The point defect La_{Ba} (site 2 of 2) in trigonal Ba3ScNb2O9 (space group No. 164) (1 out of 6) was studied in SCAN+rVV10 (remark: doubtful: it includes the strain energy of another functional's geometry), where its substitution energy equals 0.31 eV.
The point defect Se_{S} (5-fold site) in rhombohedral Y3In3TiS8 (space group No. 166) (1 out of 16) was studied in r2SCAN+D3(BJ), where its substitution energy equals 0.38 eV.
Within BEEF-vdW, the point defect Zn_{Cu} (site 1 of 2) in hexagonal TiCu2 (space group No. 194) (1 out of 24) (remark: doubtful: it includes the strain energy of another functional's geometry) is found to have a substitution energy of -0.28 eV.
Cr substituting for Mg in akimotoite (MgSiO3) (space group R-3) (1 in 8) was studied in r2SCAN+rVV10 (remark: doubtful: the run may have ended in a false, metastable or unconverged electronic or spin state), where its substitution energy equals 3.61 eV.